First-principles data

GGA-PBEsol predicts that a (001)-oriented surface of Mo (Im-3m) (9.4 Å film) has a vacuum work function of 3.96 eV. When it is measured, the work function is 4.53 eV (bcc, single crystal, (001) face).
AM05 predicts that Cs2SiCl6 (Fm-3m) has a me* of 0.70 mₑ.
GGA-PBEsol gives a substitutional S impurity at the N site (site 5 of 8) in GeSi2N4 (Pm) (1 in 16) a M_tot per cell of 1 μ_B and a maximum spin magnetic moment on a single atom of 0.136 μ_B.
RPBE+D3 predicts that a (110)-oriented surface of chalcopyrite CuGaTe2 (8.5 Å film) (remark: doubtful: it includes the strain energy of another functional's geometry) has a γ_surf of 0.44 J/m^2.
GFN1-xTB (tight binding) gives Si4CGe3 (R3m) a mean density of states in a window of roughly ±0.4 eV centred on EF of 0.099 states/eV per atom.
GGA-PBEsol predicts that Hf2TiSiO8 (P2) has a volumetric mass density of 6.558 g/cm³, a mean nearest-neighbour distance of 1.876 angstrom, an a-axis length of 5.360 angstrom, a b-axis length of 5.395 angstrom, a unit-cell parameter c of 5.563 angstrom and a conventional-cell β of 118.0 deg.
GGA-PBEsol predicts that TaMo (Pm-3m) has a mean density of states in a window of roughly ±0.2 eV centred on EF of 0.591 states/eV per atom and a mean Fermi speed of 8.008 10⁵ m/s.
MACE-MPA-0 (machine-learned potential) predicts that a (11-20)-oriented surface of NbMoN2 (P63/mmc) (5.8 Å film) has a γ_surf of 1.94 J/m^2.